A (001)-oriented slab of MgSiO3 (≈7 Å thick, O → Se substitution at the outermost O sites) was studied in HSE06@PBE, where its theoretical band gap equals 2.0 eV.